DFT results

B3Sb2As (space group Imm2), -0.75% biaxial strain in the (001) plane | DFT-PBEsol (remark: doubtful) | static dielectric constant κ 11
HfSiO4 (space group Cmmm) | DFT-PBEsol | static dielectric constant κ 22 [lab value: HfSiO4 (amorphous): static permittivity = 11]
MgBaC2O6 (space group R-3m), +0.75% biaxial strain in the (10-10) plane | DFT-PBE | static dielectric constant κ 10
ordered Cd0.5Zn0.5GeO3 (space group R3), on the lattice of CdZnHf2O6 | DFT-PBEsol (remark: doubtful: the cells may differ in a second way, such as a distortion that only some of them made, so their differences needn't come from the stated change) | static dielectric constant κ 23